Compound & System & Theory & Remark & Si-O bond distance [Å] & Si-C bond distance [Å] & Minimum Si–O bond distance to the substrate [Å] & Longest adsorbate–surface Si–O bond [Å] & Height relative to the topmost heavy atom of the surface before adsorption [Å] \\
\hline
amorphous SiO2 with 4.1 OH per nm² & Si atom (in C4H10OSi; bonded to O and C, and to 2 O of the surface) of the adsorbed product of the step O-H* + O-Si(nPr)(OMe)2* → (O)2Si(nPr)(OMe)* + MeOH (earlier: Si(nPr)(OMe)3 binds at O-H and loses OMe as MeOH), coverage 0.69 per nm² & r2SCAN+rVV10 & one small patch, and a learned potential made the glass; the surface is metastable, as it has a lower form; the product may have lower forms & 1.63 & 1.84 & 1.63 & 1.67 & 0.5 \\